DFT results

Within ωB97M-V/SMD//B3LYP-D4, the aqueous cleavage of the Si-C bond of Si(OH)3-CH=CH2 (a cluster model of a low-k film, as made or after a plasma) by F⁻ (3 extra explicit H2O, [etchant] = 1 M, associative pathway) (remark: this method missed its lab check) is found to have a Gibbs energy barrier at 25 °C (largest rise from the reactants or any minimum reached first) of 141.2 kJ/mol, a log10 of the Eyring rate per bond in s⁻¹ (25 °C, 1 mol/L of etchant) of -11.9 and a log10 of the second-order Eyring rate constant per bond in L mol⁻¹ s⁻¹ (25 °C, dilute limit) of -11.9.